DFT results

formula & case & method & remark & result \\
\hline
amorphous Al2O3 surface bearing 7.2 OH groups per nm² & reaction O-H* + WCl5 → O-WCl4* + HCl at a full inhibitor layer of acetic acid (bound by AcOH + OH* → C2H3O2* + H2O; 5.4 per nm²), less one molecule per cell,, at a gas pressure of 10 Pa, in a 1.11 nm² simulation cell & transition-state theory on r²SCAN+rVV10 & not checked against measurements; from a constrained structure, not a true saddle; one patch of a glass that a learned potential made; the reference layer relaxed to a lower form; the slab has a lower form; with estimated vibrations & log10(net TOF / s⁻¹) at 250 °C, without competing reactions -16.2; log10(net TOF / s⁻¹) at 400 °C, without competing reactions -12.4; log10(net TOF / s⁻¹) at 550 °C, without competing reactions -10.2 \\
gas-phase elimination of atomic chlorine from FeCl2(CO)4⁺ yielding FeCl(CO)4⁺ & - & ωB97M-V//ωB97X-D3(BJ) & not checked against measurements; a ground state's spin is unsure & dissociation energy (T = 0 K) 1.72 eV \\
the aqueous cleavage of the Si-N bond of Si(NH2)3-NHSiH3 (a cluster model of silicon nitride) by water (helped by HF) & 3 further explicit waters, etchant at 1 mol/L, associative path & PBE0-D3(BJ)/SMD//B3LYP-D4 & this method missed its lab check; the change with temperature is unreliable; ωB97M-V's Si-N barriers are far below those from measured etch rates & log10 of the Eyring rate constant per bond (s⁻¹) at 80 °C and 1 M etchant 7.3 \\
gaseous TeCl(SMe) & name: chloro(methanethiolato)tellurium & CCSD(T)//ωB97X-D3(BJ) & not checked against measurements & vertical ionization potential 8.56 eV; adiabatic ionization potential 8.33 eV; vertical EA 0.51 eV; adiabatic electron affinity 1.80 eV; E(neutral) − E(anion) at the anion's equilibrium geometry 3.18 eV \\